Compound & System & Method & Remark & Result \\
\hline
Al(C$_2$H$_5$)$_2$* fragmentation step giving Al(C$_2$H$_5$)* + C$_2$H$_5$* on a θ-CuAl$_2$(001) slab terminated by Al & - & rev-vdW-DF2 & this method puts whole depositions too far uphill & ΔE of reaction with adsorbates at infinite separation -0.19 eV \\
reaction RhF* + H* → Rh* + HF* on Rh(111) & - & RPBE//rev-vdW-DF2 & this method puts whole depositions too far uphill & ΔE of reaction with adsorbates at infinite separation 0.68 eV \\
the reaction CCHCHC(O)CHC* + O* → CCHC(O)CHCC* + OH* on Mo(110) & - & optB88-vdW//rev-vdW-DF2 & not checked against measurements & ΔE of reaction with adsorbates at infinite separation 1.11 eV \\
amorphous Si$_3$N$_4$ film surface with NH$_2$ and NH site densities of 4.3 and 4.3 nm⁻², respectively & reaction N-H* + Mo(NMe2)4 → N-Mo(NMe2)3* + HNMe2 (Mo(NMe2)4 = tetrakis(dimethylamido)molybdenum), 1.16 nm² periodic slab model & ωB97M-V//r2SCAN+rVV10 & not checked against measurements; a structure isn't fully relaxed; its edge-sharing tetrahedra may be unusually reactive; one patch of a glass that a learned potential made; the gaseous product is hardly bound there; the slab has a lower form & reaction energy from the separated reactants to the adsorbed products -0.53 eV \\